DFT results

At the r2SCAN on HSE06 geometries level, Y$_{\mathrm{Al}}$ in wurtzite aluminium nitride (No. 186) (charge +1, spin 1/2, about Cs symmetry, nucleus: N with 4 Al at 1.85 to 1.91 Å, 2.78 Å from the atom with the most spin, mean of 2 alike) shows a quadrupole coupling eQVzz/h of ¹⁴N of 0.17 MHz and a net spin on the atom (in its Voronoi cell) of 0.071 electrons.